When a Se atom occupying a S lattice site (SeS) (next to 3 Ba, 2 Ca and 1 Sr) in Ba2SrCaS4 (P2/m, #10) (x_Se = 25%) is calculated with HSE06, the calculated widest gap near the Fermi level is 3.017 eV and the calculated gap between filled and empty levels is 3.017 eV.

Measurements on ZnSnO3 (R3c) find a band gap of 3.4 eV. We ran HSE06 on LN-type ZnSnO3 and found that its calculated widest gap near the Fermi level is 3.200 eV and its calculated gap between filled and empty levels is 3.200 eV.

When TiCoSn (Pnma, #62) is calculated with r²SCAN, the calculated band gap is 0.00 eV.

We ran PET-OMat-S (machine-learned potential) on Ti2In3 (P4/m, #83) and found that its bulk modulus is 84 GPa.